When an O atom (of a hydroxyl; neighbours Ga at 1.88 Å (which has 3 O), In at 2.21 Å (6 O); H at 0.964 Å; 0.96 Å from the defect) at an O vacancy holding two H (charge +2; as one H on metal and a hydroxyl; the missing O was bonded to 1 In, 1 Ga and 1 Zn; nearest metals Ga at 1.8 Å, In at 2.1 Å, Zn at 2.6 Å, Ga at 3.1 Å and Zn at 3.8 Å) in low-density amorphous structure of InGaZnO₄ at 4.75 grams per cubic centimetre is calculated with DFT (r2SCAN) (remark: not checked against measurements; a learned potential made the glass; without the cell's charged background, about 0.2 eV higher per unit of positive charge; with the core hole its sign may differ), the initial-state oxygen 1s core-electron binding energy minus its mean value in the film without defects is 1.42 eV and the O 1s binding energy shift without final-state effects, relative to the same atom in the absence of the defect is 1.58 eV.